alpha-stannous oxide, iron interstitial by DD-RSH-CAM (remark: this charge state isn't settled) → distance from the Fe atom to its nearest neighbour, O (charge +2) 2.02 Å